crystal & space group & theory & quadrupole coupling size (Co) [MHz] & highest NQR line (Co) [MHz] & field gradient Vzz (P) [×10²¹ V/m²] & field gradient's asymmetry (P) \\
\hline
ZrCoP & #194 & DFT-r2SCAN & 26.6 & 5.71 & 3.20 & 0.00 \\